Computed values

Calculations on an I atom (bonded to Si of the surface) of reacted TiI4 (split into I3Ti (on Si) and I (on Si)) on bare Si(100), with buckled dimers (p(2×2)) (coverage 0.85 per nm²) with PBEsol ΔSCF on r2SCAN+rVV10 geometries (remark: not checked against measurements; other products may be lower) yield a core-level I 3d5/2 binding-energy shift (relative to I bonded to Ti in gaseous titanium tetraiodide) of -1.80 eV.

With PBEsol ΔSCF on r2SCAN+rVV10 geometries, we obtain for an I atom (bonded to Si of the surface) of reacted HfI4 (split into HfI3 (on O) and I (on Si)) on a-SiO$_2$ (4.1 Si-CH$_3$/nm²) (coverage 0.69 per nm²) (remark: not checked against measurements; one small patch, and a learned potential made the glass; other products may be lower) a core-level I 3d5/2 binding-energy shift (relative to I bonded to Hf in gaseous HfI4) of -1.37 eV.

With HSE06 ΔSCF on r2SCAN+rVV10 geometries, we obtain for an I atom (in HfI3; bonded to Hf; one of 3 alike) of reacted HfI4 (split into HfI3 (on F) and I (on Hf)) on F-terminated m-HfO$_2$($\bar{1}$11) (18.3 F nm⁻²) (coverage 0.76 per nm²) (remark: not checked against measurements; the surface is metastable, as it has a lower form; other products may be lower) a core-level I 3d5/2 binding-energy shift (relative to I bonded to Hf in gaseous HfI4) of -1.20 eV.

With RPBE ΔSCF on r2SCAN+rVV10 geometries, we obtain for an I atom (bonded to Hf, and to 3 Cu of the surface; one of 2 alike) of intact adsorbed HfI4 on clean Cu(111) (coverage 1.14 per nm²) (remark: not checked against measurements) a core-level I 3d5/2 binding-energy shift (relative to I bonded to Hf in gaseous HfI4, after adding the adsorbate-free surface's work function) of -1.72 eV.

Calculations on an I atom (in HfI3; bonded to Hf, and to Ir of the surface; one of 3 alike) of reacted HfI4 (split into HfI3 (on Ir) and I (on Ir)) on clean Ir(111) (coverage 0.98 per nm²) with PBEsol ΔSCF on r2SCAN+rVV10 geometries (remark: not checked against measurements; other products may be lower) yield a core-level I 3d5/2 binding-energy shift (relative to I bonded to Hf in gaseous HfI4, after adding the adsorbate-free surface's work function) of -1.22 eV.

With HSE06 ΔSCF on r2SCAN+rVV10 geometries, we obtain for an I atom (in HfI3; bonded to Hf; one of 3 alike) of reacted HfI4 (split into HfI3 (on N) and I (on Si)) on amorphous Si3N4 with 4.3 NH2 and 4.3 NH per nm² (coverage 0.86 per nm²) (remark: not checked against measurements; one small patch, and a learned potential made the glass; the surface is metastable, as it has a lower form; other products may be lower) a core-level I 3d5/2 binding-energy shift (relative to I bonded to Hf in gaseous HfI4) of -3.89 eV.

Calculations on an I atom (bonded to Al of the surface) of reacted SiI4 (split into I3Si (on Al and O) and I (on Al)) on clean α-Al$_2$O$_3$(0001) (coverage 0.73 per nm²) with PBEsol ΔSCF on r2SCAN+rVV10 geometries (remark: not checked against measurements; other products may be lower) yield a core-level I 3d5/2 binding-energy shift (relative to I bonded to Si in gaseous SiI4) of -1.66 eV.